Calculated properties

crystal & system & method & remark & Gibbs energy of reaction at 25 °C [kJ/mol] \\
\hline
reaction NH2OH + Si(SiH3)4 → Si(ONH2)(SiH3)3 + SiH4 in aqueous solution & non-ionized species at 1 mol·L⁻¹ in pure water, solvent not modeled explicitly & ωB97M-V/C-PCM//B3LYP-D4 & checked against only a few measurements & -44.8 \\